NpO2F2 (neptunyl(VI) fluoride) in R-3m, +1% [11-20] uniaxial strain by rVV10 -> min. optical phonon freq. at Γ (imag. as negative) 84.49 cm⁻¹
Al1 Ga1 N1 P1 in Pmn2_1 by CAM-B3LYP -> calculated bandgap 3.31 eV
Al1 Au1 B4 in P6/mmm, at 9 gigapascals by HSE06 hybrid DFT -> calculated bandgap 0.00 eV
In2 Lu6 Zn1 in P-62m by DFT (PBEsol) -> density of electronic states g(E) within roughly 0.2 eV on either side of the Fermi level 1.409 states/eV per atom
Au1 Si1 in P6_3/mmc by r2SCAN meta-GGA -> calculated bandgap 0.00 eV
Ge1 Pt4 Si2 Sn1 Sr2 in P-4m2, at 8 gigapascals by optB88-vdW -> density of electronic states g(E) within roughly 0.2 eV on either side of the Fermi level 0.403 states/eV per atom
As2 Bi6 In3 Sb1 in C2/m by PET-MAD-S 1.6 (machine-learned potential) -> shear modulus (VRH average) 18.88 GPa, Young's modulus (Voigt–Reuss–Hill average) 50.03 GPa, Poisson's ratio (Voigt–Reuss–Hill average) 0.325, longitudinal wave speed c_L in a polycrystal 2.896 km s⁻¹, transverse wave speed c_T in a polycrystalline solid 1.475 km s⁻¹, Debye temperature from elastic wave velocities 158.7 K
Hg1 Pb2 Sn1 Te4 in P2/m by SevenNet-l3i5 (machine-learned potential) -> atomic volume 33.2 Å3/atom